α-cristobalite SiO$_{2}$(101) surface with 4.9 single silanol groups per nm², band of the bend of OH bonded to Si (mixed with the Si-O stretch of OH bonded to Si; motion of the slab's own bonds; 5 modes per cell) at the reacting site after the step O-MoOCl3* + NH3 → O-MoOCl2(NH2)* + HCl (earlier: MoOCl4 binds at O-H and loses Cl as HCl), 1.6 nm² supercell | GGA-PBEsol (remark: not checked against measurements; the product may have lower forms; rough, from few k-points) | IR band intensity per simulation cell (sum over both field directions parallel to the surface): 430 km/mol